DFT results

hexagonal GePd6Si2 (space group P-6) by PBEsol => volume 14 Å³ per atom
Cu2Si (space group Fm-3m) by LDA => volume 13 Å³ per atom
tetragonal B2GeMgN4 (space group I-42m), +1.2% axial strain in the [100] direction by PBEsol => volume 8 Å³ per atom
Al6P2As3Sb (space group P-4m2) by GFN1-xTB (tight binding) => volume 22 Å³ per atom
NaLi3Be2S4 (space group Cm) by HSE06 => volume 16 Å³ per atom
orthorhombic Hg2LaMg2 (space group Fmmm) by PET-OMat-S (machine-learned potential) => volume 26 Å³ per atom
Hg5Se4Te (space group R3m) by PBEsol => volume 30 Å³ per atom
monoclinic S2Se3TeV3 (space group Cm) by HSE06+D3(BJ) => volume 19 Å³ per atom